Calculated properties

LDA run on Pb4CdTe2Se3 [Cm] (remark: doubtful: it includes the strain energy of another functional's geometry) finished: formation energy = -0.4 eV per atom
optB86b-vdW run on Zr2VTa [R-3m] (remark: not the ground state) finished: magnetic moment = 0.0 μB per atom